zinc-blende InSb [F-43m], interstitial P | HSE06 (remark: a lower state may be missing; this method missed its lab check) | maximum stable charge state 1 e | q_min (lowest stable charge state) 0.00 e
HfO2 [Pca21, no. 29], potassium interstitial (K(i)) | DD-RSH-CAM (remark: the carriers may be the host's own; a lower state may be missing; a further charge may be stable; this method missed its lab check) | maximum stable charge state 1 e | q_min (lowest stable charge state) 0.00 e
cubic SrTiO3 [Pm-3m], W on Ti's site | DD-RSH-CAM (remark: a further charge may be stable) | maximum stable charge state 2 e | q_min (lowest stable charge state) 0.00 e
3C-GaP, cobalt interstitial (Co(i)) | DD-RSH-CAM (remark: a lower state may be missing; a further charge may be stable; this method missed its lab check) | maximum stable charge state 2 e | q_min (lowest stable charge state) 0.00 e
β-N4Si3 [P63/m, no. 176], barium at the silicon position (Ba(Si)) | HSE06 (remark: a further charge may be stable) | maximum stable charge state 0.00 e | q_min (lowest stable charge state) -2 e
Al5O12Y3 garnet, tantalum at the yttrium position (Ta(Y)) | DD-RSH-CAM | maximum stable charge state 2 e
anatase TiO2 [I41/amd], interstitial P | r2SCAN with HSE06 band edges (remark: a lower state may be missing; a further charge may be stable) | maximum stable charge state 5 e | q_min (lowest stable charge state) 3 e
alpha-GaN, carbon at the nitrogen position (C(N)) | DD-RSH-CAM (remark: this method missed its lab check) | maximum stable charge state 1 e | q_min (lowest stable charge state) -1 e